Calculated properties

An O atom (bonded to 1 In, 1 Ga and 1 Zn; 1.64 Å from the defect) at an O vacancy holding two H (charge +2; as one H on metal and a hydroxyl; the missing O was bonded to 1 In, 1 Ga and 1 Zn; nearest metals Zn at 1.9 Å, Ga at 2.1 Å, In at 2.9 Å, Ga at 3.3 Å and Ga at 3.3 Å) in amorphous mixed oxide of indium, gallium and zinc in the atomic proportions 1:2:1 was studied in LAK on r²SCAN geometries (remark: such values missed their lab check; a learned potential made the glass), where its ¹⁷O quadrupole coupling constant (C_Q) equals -3.87 MHz. Within HSE06 hybrid DFT, zinc(II) selenide is found to have an isotropic on-site force constant of Se of 8.6 eV/Å². C on N's site next to S on N's site in wurtzite AlN [P63mc] (charge +1, spin 1/2, about Cs symmetry, nucleus: Al with 2 N at 1.84 Å, 1 C at 1.94 Å and 1 S at 2.30 Å, 1.94 Å from the atom with the most spin) was studied in HSE06 hybrid DFT, where its ²⁷Al nuclear quadrupole coupling constant (NQCC) equals 18.8 MHz, its asymmetry parameter of the electric-field-gradient (EFG) tensor equals 0.16, its N↑ − N↓ in the atom's Voronoi cell equals 0.038 electrons, its atomic s spin population ρs (PAW sphere) equals 0.005 electrons, its Np↑ − Np↓ in the atom's PAW sphere equals 0.016 electrons and its d-orbital spin population in the atom's PAW sphere equals 0.009 electrons. a free-standing (001) film of 10 cation layers cut from rutile (P42/mnm) TiO2 (2×2 cell, with 2 × (3 O replaced by 2 N) on each face per 84 Å² cell) was studied in r²SCAN+rVV10 (remark: not checked against measurements), where its magnitude of the cation off-centring relative to the anions, parallel to the surface, at the centre of the film equals 0.021 angstrom and its magnitude of the relative cation–anion displacement along the surface normal in the middle of the slab equals 0.012 angstrom. attack by H2O2, with retention of its O–O bond, that ruptures the Al–O bond of an Al(OH)2(H2O)-OAl(OH)2(H2O) cluster representing Al2O3 in aqueous medium (3 further explicit waters, etchant at 1 mol/L, a path on which the metal first binds the new group) was studied in LC-ωPBE-D3(BJ)/SMD//B3LYP-D4 (remark: this method missed its lab check; includes the metal's uptake of water; the metal may hold too few waters; forms with a further bridge, which can be much lower, were left out), where its ΔG of the reactant complex vs. separated reactants (25 °C) equals -11.9 kJ mol⁻¹, its G(INT2) − G(separated reactants) at 25 °C (bond intact, new non-aqua ligand on the metal) equals -5.3 kJ mol⁻¹ and its TS3 free energy vs. free reactants (H transfer with Al-O bond rupture, 25 °C) equals 38.7 kJ mol⁻¹. Within DFT (PBEsol), rock salt AlN with As on 4.17% of the anion sites (stress-free, Al48N46As2 cell) (remark: not checked against measurements) is found to have a cell length a of 4.112 angstrom. Within harmonic transition-state theory on rev-vdW-DF2, the reaction Ru(C6H6)(chd)* + O* → Ru(cyclo[CH2CHCHCHCHCH])(C6H6)* + OH* on Ru(0001) (chd: 1,3-cyclohexadiene) (remark: this method missed its lab check on barriers; an adsorbate's ring lies on the surface, and has nearly left its metal) is found to have a log10 of the reverse rate constant in s⁻¹ at 300 °C, per site at unit coverages of -20.3. Within transition-state theory with Eckart tunneling on PBE0-D3(BJ)//ωB97X-D3(BJ), the homogeneous gas reaction in which ZnCl2 and SiH2I2 swap ligands to yield ZnClI and SiH2ClI (remark: not checked against measurements) is found to have a log10 of the high-pressure-limit rate constant (cm³ molecule⁻¹ s⁻¹) at 100 °C of -18.1, a log10 of the high-pressure-limit rate constant (cm³ molecule⁻¹ s⁻¹) at 200 °C of -17.2, a log10 of the high-pressure-limit rate constant (cm³ molecule⁻¹ s⁻¹) at 300 °C of -16.6 and a log10 of the high-pressure-limit rate constant (cm³ molecule⁻¹ s⁻¹) at 400 °C of -16.2. Within r²SCAN with a full core hole, an O atom (neighbours Ga at 1.82 Å (which has 4 O), Zn at 1.91 Å (4 O), Ga at 1.92 Å (5 O)) in a-GaZnO (Ga:Zn = 5:1) (defect-free, quenched sample 4, 1 eV broadening, energy scale calibrated to ZnO's measured peak) (remark: such values missed their lab check; a learned potential made the glass) is found to have an energy of the 5th of 5 peaks in the oxygen K-edge X-ray absorption spectrum of 545.9 eV. Within HSE06 hybrid DFT, indium-site iridium (IrIn) in bixbyite indium sesquioxide (charge +2, spin 1, on the In site with 6 O at a mean 2.18 Å, about Ci symmetry, nucleus: In with 6 O at 2.12 to 2.28 Å, 3.37 Å from the atom with the most spin, mean of 2 alike) is found to have a ¹¹⁵In nuclear quadrupole coupling constant of 161 MHz, an asymmetry parameter of the electric-field-gradient (EFG) tensor of 0.56, a N↑ − N↓ in the atom's Voronoi cell of -0.001 electrons and an atomic s spin population ρs (PAW sphere) of -0.001 electrons. Within r²SCAN+rVV10, the reaction O-GeCl3* + Sb(SiMe3)3 → O-GeCl2(Sb(SiMe3)2)* + SiMe3Cl (ligand swap with a co-reactant; following O-H* + GeCl4 → O-GeCl3* + HCl; the grafted Ge is bonded to one O of the surface) on α-cristobalite SiO2(101) with 4.9 Q3 silanols (single Si-OH) per nm² (1.63 nm² cell) (remark: that state lies past the path's highest saddle) is found to have a zero-point energy correction to the adsorption energy before reaction of -0.01 eV. the product complex (PC) for the ligand exchange Ti(CH3)2I2(g) + Al(CH3)3(g) → Ti(CH3)3I(g) + Al(CH3)2I(g) (singlet) was studied in ωB97M-V//ωB97X-D3(BJ) (remark: not checked against measurements), where its enthalpy minus the summed enthalpies of the isolated reactants, all at 298 K equals -49.3 kJ mol⁻¹. Within rev-vdW-DF2, the band of the symmetric Mo-C stretch of C bonded to three Mo, O and W (mixed with the symmetric Mo-O stretch of O bonded to C and three Mo; the lower in wavenumber of 2 such; one mode per cell) at the reacting site after the step W(CO)6 → W(CO)5* + CO* on bare Mo(110) surface (1.1 nm² cell) (remark: such values missed their lab check in r2SCAN+rVV10; the product may have lower forms) is found to have a harmonic wavenumber of 297 1/cm. Within r²SCAN+rVV10, the 6-cation-layer α-Al2O3(11-20) slab (corundum, R-3c) in vacuum (indexed on a 4.8 × 4.8 × 13.0 Å cell, with 1 × (O replaced by 2 Cl) on each face per 36 Å² cell) (remark: not checked against measurements) is found to have a cation Bader charge averaged over cation layer 1 on both sides (layer 1 = outermost) of 2.49 e, a cation Bader charge averaged over cation layer 2 on both sides (layer 1 = outermost) of 2.52 e and a cation Bader charge averaged over cation layer 3 on both sides (layer 1 = outermost) of 2.52 e. Within RPBE on r²SCAN geometries, an interstitial manganese atom (Mn_i) in tantalum mononitride [No. 187] (remark: not checked against measurements) is found to have a Mn defect formation energy (reference: elemental bulk Mn) of 7.44 eV. The ligand transfer F* + AlCl(CH3)2 → CH3* + AlFCl(CH3), which hands CH3 to a top Al atom (originally bonded to 6 F; already with 2 CH3 in place of as many F) on α-AlF3(01-12) at the hexacoordinated surface site (1.92 nm² cell) was studied in ωB97M-V//r²SCAN+rVV10 (remark: not checked against measurements; other bonds change too), where its reaction energy at infinite separation of both reactants and products equals 0.63 eV, its E(adsorbed products) − E(separated reactants) equals -1.67 eV and its ΔE_des of the gaseous product equals 2.30 eV. Within r²SCAN+rVV10, a surface Cu atom (bonded to 9 Cu, and to Cl of the adsorbate; level with the adsorbate-free surface's top heavy atom; one of 2 alike) beside intact adsorbed SiCl3 on pristine Cu(111) (coverage 1.14 per nm²) is found to have a shortest Cu-Cu bond distance of 2.51 angstrom, an upper end of the Cu–Cu bond-length range of 2.55 angstrom and a d(Cu–Cl_ads) of 2.72 angstrom. Within r²SCAN on HSE06 geometries, the tungsten-oxygen pair (W_Hf–O_i) in ordered Hf0.5Zr0.5O2 [No. 7] (polar orthorhombic phase, Hf and Zr in alternate (001) planes, charge +1, spin 1/2, about C1 symmetry, nucleus: Zr with 8 O at 2.13 to 2.46 Å, 4.4 Å from the atom with the most spin) (remark: not checked against measurements; this charge is never the stable one) is found to have a quadrupolar coupling constant of ⁹¹Zr of 14.8 MHz. An I atom (in I3Si; bonded to Si; one of 3 alike) of reacted SiI4 (split into I3Si (on O) and I (on Hf)) on amorphous HfO2 surface at a coverage of 6.7 OH per nm² (coverage 0.84 per nm²) was studied in r²SCAN ΔSCF on r²SCAN+rVV10 geometries (remark: not checked against measurements; one small patch, and a learned potential made the glass; other products may be lower), where its I 3d5/2 binding energy shift relative to I bonded to Si in gas-phase SiI4 equals -1.74 eV, its I 3d5/2 binding-energy shift excluding final-state relaxation, relative to I bound to Si in gaseous SiI4 equals -0.72 eV and its final-state component ΔE_final of the I 3d5/2 shift from I bonded to Si in SiI4 gas equals -1.02 eV. Within r2SCAN meta-GGA, a Si dangling bond (backed by two Si and one O) near the interface of SiO2 on Si0.75Ge0.25(001) strained to Si (0.7 Å into the Si0.75Ge0.25 from interface 2, total charge 0, reaction: Si• + HF → Si-F + H) (remark: one path at one site in one model; not checked against measurements) is found to have a reaction energy ΔEr with non-interacting reactants and non-interacting products of 0.17 eV. Within binary-encounter-Bethe (BEB) theory on G0W0 levels//ωB97X-D3(BJ), gaseous WF5(NEt2) (name: (diethylamido)pentafluorotungsten) (remark: not checked against measurements) is found to have a k_ion (Maxwellian electrons, kBT = 2 eV) of 1.7e-16 m³/s, a k_ion (Maxwellian electrons, kBT = 3 eV) of 2e-15 m³/s, a k_ion (Maxwellian electrons, kBT = 5 eV) of 1.8e-14 m³/s and a k_ion (Maxwellian electrons, kBT = 10 eV) of 1.2e-13 m³/s. B on Si's site next to C on Si's site in beta-Si3N4 [P63/m] (net spin 1 μB at charge 0 and 0 μB at charge -1, in a metastable form at charge 0) was studied in HSE06 hybrid DFT (remark: the pair isn't bound at some charges), where its total mass-weighted distortion ΔQ (0/-1) equals 1.10 amu^½ Å and its maximum ionic displacement between the 0 and -1 charge states equals 0.11 angstrom. An interstitial manganese atom (Mn_i) in Aurivillius-phase SBT [No. 36] was studied in r2SCAN meta-GGA, where its Bader charge on Mn for defect charge state q = +7 equals 2.02 e, its Bader charge on Mn for defect charge state q = +6 equals 2.02 e, its Bader charge on Mn for defect charge state q = +5 equals 1.97 e, its Bader charge on Mn for defect charge state q = +4 equals 1.88 e, its Bader charge on Mn for defect charge state q = +3 equals 1.71 e and its Bader charge on Mn for defect charge state q = +2 equals 1.56 e. Within DFT (PBEsol), a lone Na adatom on H/Si(111) with every first-layer Si atom bearing one H (remark: the same calculation in r2SCAN+rVV10 missed its lab check on barriers) is found to have a lowest-barrier direction's hop activation energy of 0.168 eV. Within r²SCAN+rVV10, antipolar orthorhombic Pbca HfO2 with an yttrium cation fraction of 12.5% and a compensating oxygen-vacancy concentration of 3.12% of O sites (clamped to the polar phase's (111) plane at -2% biaxial strain, in its own lowest orientation, one quasi-random Hf28Y4O62 cell) is found to have a V per cation of 33.10 Å3 and a σ∥ (mean in-plane stress, tensile positive) of -6.9 GPa. gaseous W(OMe)4 (name: tetramethoxotungsten) was studied in binary-encounter-Bethe (BEB) theory on G0W0 levels//ωB97X-D3(BJ) (remark: not checked against measurements), where its total electron-impact ionization cross section at 8 eV equals 0.415 Å², its total electron-impact ionization cross section at 10 eV equals 1.03 Å², its total electron-impact ionization cross section at 12 eV equals 2.15 Å², its total electron-impact ionization cross section at 15 eV equals 4.59 Å², its total electron-impact ionization cross section at 20 eV equals 9.90 Å² and its total electron-impact ionization cross section at 30 eV equals 17.6 Å². SiHCl3(a) → SiHCl2(a) + Cl(a) on Ti5Si3(0001)-Si/Ti was studied in harmonic transition-state theory on RPBE//rev-vdW-DF2 (remark: the program warned about an electronic state; the saddle has no imaginary mode on a rigid slab; the barrier may be too low, as DFT didn't follow the whole path; it probably has a faster way to split), where its log10(kf/s⁻¹) at 200 °C equals 11.0, its log10(kf/s⁻¹) at 300 °C equals 11.3, its log10(kf/s⁻¹) at 400 °C equals 11.6 and its log10 of the reverse rate constant in s⁻¹ at 300 °C, per site at unit coverages equals -2.6. Within rev-vdW-DF2//r²SCAN+rVV10, the etch reaction LaCl3(s) + 2 CH3COOH(g) → LaCl(CH3COO)2(g) + 2 HCl(g) of bulk LaCl3 [P63/m] (remark: only r2SCAN+rVV10 has a lab check's verdict) is found to have an energy change of the overall reaction per etched atom of 2.72 eV. Within r²SCAN+rVV10, a single Mg atom adsorbed on Al(110) (remark: this method missed its lab check on barriers) is found to have a lowest-barrier direction's hop activation energy of 0.339 eV, a hopping diffusion barrier along the second easiest direction of 0.754 eV and an Ea for exchange with a surface atom of 0.344 eV. Within r²SCAN on HSE06 geometries, P on C's site next to interstitial O in 4H-SiC [P63mc] (4H polytype, charge 0, spin 1/2, on the quasi-cubic site of C, about C1 symmetry, nucleus: Si with 4 C at 1.91 to 1.93 Å, 3.18 Å from the atom with the most spin) (remark: this charge is never the stable one; probably depends on the cell's size; sensitive to the k-mesh; the isotropic part lacks core polarization) is found to have an isotropic hyperfine constant a(²⁹Si) of -49.0 MHz and an A_dip(²⁹Si) (A∥ = A_iso + 2A_dip) of -0.51 MHz. Within rev-vdW-DF2, the band of the antisymmetric W-O stretch of O bonded to Mo and two W (one mode per cell) at the reacting site before the step MoO2Cl* → MoO2* + Cl* (earlier: MoO2Cl2 dissociates at its bond to Cl) on bare W(110) (1.1 nm² cell) (remark: not checked against measurements; other bonds also changed, which the equation doesn't show) is found to have an IR intensity per cell with the field normal to the surface of 0.9 km/mol. gaseous BCl(NH2) (name: amidochloroboron) was studied in G0W0@ωB97X-D3(BJ)//ωB97X-D3(BJ) (remark: not checked against measurements), where its binding energy of occupied level 7, counted from the highest, with levels of like energy grouped equals 15.1 eV, its binding energy of occupied level 8, counted from the highest, with levels of like energy grouped equals 18.0 eV, its binding energy of occupied level 9, counted from the highest, with levels of like energy grouped equals 18.3 eV, its binding energy of occupied level 10, counted from the highest, with levels of like energy grouped equals 25.5 eV and its binding energy of occupied level 11, counted from the highest, with levels of like energy grouped equals 28.2 eV.